Computed values

Compound & Symmetry & Case & Functional & Shortest He-Si interatomic distance [Å] & Shortest He-Pd interatomic distance [Å] & off-center displacement of He from the vacancy at the nearest ideal Pd site [Å] \\
\hline
Pd$_{2}$Si & P$\bar{6}$2m & one He atom captured by the Pd monovacancy, symmetry-distinct Pd site of lowest energy, 5 He–Si and 12 He–Pd contacts & r2SCAN & 2.72 & 2.75 & 0.13 \\